r2SCAN + spin-orbit coupling gives PdSO4 in Cc, No. 9 a spin splitting ΔEVB of 20 meV, a linear-in-k valence-band spin-splitting parameter of 0.18 eV Å and a spin splitting of the conduction band of 0.00 meV.

r2SCAN + spin-orbit coupling predicts that BiPtF7 in P21/c has a spin splitting ΔEVB of 0.00 meV, a linear-in-k valence-band spin-splitting parameter of 0.00 eV Å, a spin splitting of the conduction band of 0.00 meV and a k-linear conduction-band spin-splitting coefficient of 0.00 eV Å.

r2SCAN + spin-orbit coupling gives CsSeO2Cl in P2_1/m, No. 11 a spin splitting ΔEVB of 0.00 meV, a linear-in-k valence-band spin-splitting parameter of 0.00 eV Å, a spin splitting of the conduction band of 0.00 meV and a k-linear conduction-band spin-splitting coefficient of 0.00 eV Å.

r2SCAN + spin-orbit coupling predicts that WAlAcO6 in P-31c, No. 163 has a spin splitting ΔEVB of 0.00 meV, a linear-in-k valence-band spin-splitting parameter of 0.00 eV Å, a spin splitting of the conduction band of 0.00 meV and a k-linear conduction-band spin-splitting coefficient of 0.00 eV Å.